crystal, space group, case, theory, remark, result
tetragonal YIrSi₃, I4mm, structure optimized with r2SCAN, DFT-r2SCAN, -, average carrier speed at the Fermi level 7.21 ×10⁵ m/s
aqueous cleavage of the Si-H bond of Si-H on the dimer of a nine-atom cage cut from Si(100) and capped with H (a cluster model of silicon) by water, -, "3 additional explicit water molecules, pure water, associative mechanism", r2SCAN-D4/SMD//B3LYP-D4, "this method missed its lab check; in ωB97M-V/SMD it lies below a neighboring minimum, so is no barrier from that side", G(TS1) − ΣG(isolated reactants) at 25 °C (Si–O bond formation and 2 H transfers) 101.0 kJ/mol
Ir(100) with one top-layer Ir atom replaced by Sn, -, -, r2SCAN+rVV10 on rescaled rev-vdW-DF2 geometries, "the same calculation in rev-vdW-DF2 missed its lab check on pure metals; the real surface reconstructs, unlike this one", substitutional energy of Sn at the Ir site (reference states: crystalline α-Sn and Ir) -1.90 eV; segregation energy relative to the equivalent site 3.8 Å below the surface (negative if this site is favored) -2.44 eV
B4 zinc(II) oxide, -, "Cr atom occupying a Zn lattice site (Cr_Zn), charge +2, spin 1, about C3v symmetry, nucleus: O with 1 Cr at 1.79 Å and 3 Zn at 2.11 Å, 1.79 Å from the atom with the most spin", r2SCAN on HSE06 geometries, in a test radical the isotropic part was over 25% off the all-electron value, ¹⁷O A_iso -1.85 MHz; ¹⁷O dipolar hyperfine coupling T (A∥ = a_iso + 2T) 3.92 MHz